DFT results

The O atom (of those within 4 Å) whose 1s level changes most at an O vacancy holding one H (charge -1; with two electrons trapped on metals) in a-InGaZnO4 model prepared by cooling at 3 K/ps was studied in LAK ΔSCF on r2SCAN geometries (remark: not checked against measurements; a learned potential made the glass; without the cell's charged background, about 0.2 eV higher per unit of positive charge; some sites may ionize in a larger cell; some sites include a lasting rearrangement of the glass; most sites are probably less stable than at charge +1), where its O 1s BE shift vs. the defect-free film's O mean (average of 29 sites) equals -0.41 eV, its O 1s chemical shift with respect to the average O 1s binding energy in the defect-free film, lowest of 29 sites equals -1.19 eV, its highest of 29 site-resolved oxygen 1s binding-energy shifts, with the oxygen mean in the defect-free film taken as zero equals 0.41 eV, its O 1s core-level shift (CLS) from the mean O 1s binding energy of the defect-free film, averaged over the 3 sites with 2 Ga and 1 Zn nearest neighbours equals -0.30 eV, its O 1s core-level shift (CLS) from the mean O 1s binding energy of the defect-free film, averaged over the 3 sites with 1 Ga and 2 Zn nearest neighbours equals -0.59 eV and its O 1s core-level shift (CLS) from the mean O 1s binding energy of the defect-free film, averaged over the 4 sites with 1 In and 2 Ga nearest neighbours equals -0.34 eV.
Within PBEsol ΔSCF on r2SCAN+rVV10 geometries, an O atom (bonded to C and Nb; one of 5 alike) of intact adsorbed Nb(OEt)5 on OH-terminated α-cristobalite SiO2(101) bearing 4.9 single Si–OH groups per square nanometer (0.61 nm⁻² coverage) (remark: not checked against measurements) is found to have a core-level O 1s binding-energy shift (relative to O bonded to C and Nb in gaseous Nb(OEt)5) of -0.25 eV.
Within PBEsol ΔSCF on r2SCAN geometries, an O atom (bonded to 4 Hf at 2.03 to 2.46 Å; 3.2 Å from the defect's centre; 4.5 Å into the amorphous HfO2 from the electrode's outer plane) at Cl on O's site (1.9 Å into the amorphous HfO2 from the electrode's outer plane) in a stack of amorphous HfO2 between Ti3AlC(001) electrodes (remark: atoms' shifts narrowly missed their lab check; one small model of the interface; the stack's own moments are left out) is found to have an O 1s core-level shift relative to the same atom in the defect-free structure of 0.18 eV, a ΔE_B^initial(O 1s) vs. the same atom without the defect of 0.27 eV and a final-state contribution to the O 1s core-level shift relative to the same atom without the defect of -0.09 eV.
An O atom (of a hydroxyl; neighbours Ga at 1.96 Å (which has 5 O), In at 2.23 Å (6 O); H at 0.971 Å; 0.97 Å from the defect) at interstitial H (charge +1; as a hydroxyl; nearest metals Ga at 2.5 Å, Ga at 2.7 Å, Ga at 2.7 Å, In at 2.7 Å and Ga at 3.3 Å) in amorphous ternary oxide containing indium and gallium in a mole ratio of 1 to 2 was studied in LAK ΔSCF on r2SCAN geometries (remark: a learned potential made the glass; without the cell's charged background, about 0.2 eV higher per unit of positive charge), where its O 1s core-level binding energy shift relative to the O average in the defect-free film equals 1.41 eV.
An O atom (in CH4AlO; bonded to H and Al, and to Hf of the surface; accepting an H bond from O, donating an H bond to O) of the adsorbed product of the step O-AlMe2* + H2O → O-AlMe(OH)* + CH4 (earlier: AlMe3 monomer binds at O-H and loses Me as CH4) on amorphous HfO2 with a surface OH density of 6.7 nm⁻² (0.84 nm⁻² coverage) was studied in HSE06 ΔSCF on r2SCAN+rVV10 geometries (remark: not checked against measurements; one small patch, and a learned potential made the glass; the product may have lower forms), where its O 1s binding energy shift relative to O bonded to 2 H in gas-phase H2O equals -3.42 eV.
An O atom (of a hydroxyl; neighbours Zn at 2.03 Å (which has 4 O), In at 2.08 Å (5 O); H at 0.973 Å; 0.97 Å from the defect) at an O vacancy holding two H (charge +2; as one H on metal and a hydroxyl; the missing O was bonded to 2 In and 1 Zn; nearest metals In at 1.8 Å, Zn at 2.5 Å, Zn at 2.7 Å, In at 2.8 Å and Zn at 3.2 Å) in amorphous multicomponent oxide with In, Ga and Zn cations in a mole ratio of 2:1:2 was studied in LAK ΔSCF on r2SCAN geometries (remark: a learned potential made the glass; the structure isn't a minimum in HSE06; includes a lasting rearrangement of the glass; without the cell's charged background, about 0.2 eV higher per unit of positive charge), where its O 1s core-level binding energy shift relative to the O average in the defect-free film equals 1.59 eV.
Within HSE06 ΔSCF on r2SCAN geometries, an O atom (neighbours Zn at 1.87 Å (which has 3 O), Zn at 1.94 Å (4 O), Zn at 1.94 Å (5 O); 3.26 Å from the defect) at an O vacancy holding one H (charge -1; as H on metal; the missing O was bonded to 2 In and 2 Zn; nearest metals Zn at 1.7 Å, Zn at 2.0 Å, In at 2.1 Å, In at 2.1 Å and In at 3.1 Å) in amorphous multicomponent oxide with In, Ga and Zn cations in a mole ratio of 1:1:2 (remark: not checked against measurements; a learned potential made the glass; it may ionize in a larger cell; metals trap two of the electrons, and in HSE06 such forms are almost never as stable as charge +1; without the cell's charged background, about 0.2 eV higher per unit of positive charge) is found to have an O 1s core-level binding energy shift relative to the O average in the defect-free film of -1.15 eV.
An O atom (bonded to P, and to Cu of the surface) of intact adsorbed BuPO3H2 on pristine Cu(111) (0.67 nm⁻² coverage) was studied in r2SCAN ΔSCF on r2SCAN+rVV10 geometries (remark: not checked against measurements), where its core-level O 1s binding-energy shift (relative to O bonded to P in gaseous BuPO3H2, after adding the adsorbate-free surface's work function) equals -0.52 eV, its initial-state part of the O 1s shift (relative to O bonded to P in gaseous BuPO3H2, after adding the adsorbate-free surface's work function) equals 1.95 eV and its final-state (screening) part of the O 1s shift (relative to O bonded to P in gaseous BuPO3H2, after adding the adsorbate-free surface's work function) equals -2.47 eV.
An O atom (neighbours Zn at 1.95 Å (which has 4 O), Zn at 1.97 Å (4 O), In at 2.14 Å (5 O), In at 2.28 Å (4 O); 3.15 Å from the defect) at an O vacancy (charge 0; the missing O was bonded to 3 In and 1 Zn; nearest metals In at 2.0 Å, Zn at 2.4 Å, In at 2.5 Å, In at 2.5 Å and In at 3.0 Å) in amorphous multicomponent oxide with In, Ga and Zn cations in a mole ratio of 1:3:6 was studied in HSE06 ΔSCF on r2SCAN geometries (remark: not checked against measurements; a learned potential made the glass; it may ionize in a larger cell), where its O 1s core-level binding energy shift relative to the O average in the defect-free film equals -0.60 eV.
Within r2SCAN ΔSCF, an O atom (bonded to 4 Hf at 2.15 to 2.74 Å; 2.0 Å from the defect's centre; 3.9 Å into the monoclinic HfO2(010) from the electrode's outer plane) at an O vacancy (4.4 Å into the monoclinic HfO2(010) from the electrode's outer plane) in a stack of W(110)/m-HfO2(010)/W(110) MIM stack (remark: atoms' shifts narrowly missed their lab check; one small model of the interface; a lower structure may be missing) is found to have an O 1s core-level shift relative to the same atom in the defect-free structure of 0.30 eV.
A hydrogen interstitial defect adjacent to a substitutional tantalum impurity at the hafnium site in ordered Hf0.5Zr0.5O2 (space group Pc) (polar orthorhombic phase, Hf and Zr in alternate (001) planes, charge 0, atom: O with 1 Ta at 2.06 Å, 1 Hf at 2.08 Å and 1 Zr at 2.14 Å, 2.1 Å from the defect) was studied in HSE06 ΔSCF on r2SCAN geometries (remark: such values missed their lab check), where its O 1s core-level shift relative to the same site in the perfect crystal equals 0.42 eV and its O 1s XPS chemical shift vs. the mean of all oxygen sites in the defect-free crystal equals 0.18 eV.
Within LAK ΔSCF on r2SCAN geometries, an O atom (neighbours Zn at 2.02 Å (which has 5 O), In at 2.11 Å (5 O), In at 2.19 Å (5 O), In at 2.21 Å (5 O); 2.55 Å from the defect) at an O vacancy holding two H (charge 0; as two H on metals; the missing O was bonded to 4 In; nearest metals In at 2.1 Å, In at 2.2 Å, In at 2.5 Å, In at 2.5 Å and Ga at 3.6 Å) in amorphous multicomponent oxide with In, Ga and Zn cations in a mole ratio of 3:1:2 (remark: not checked against measurements; a learned potential made the glass) is found to have an O 1s core-level binding energy shift relative to the O average in the defect-free film of 0.13 eV.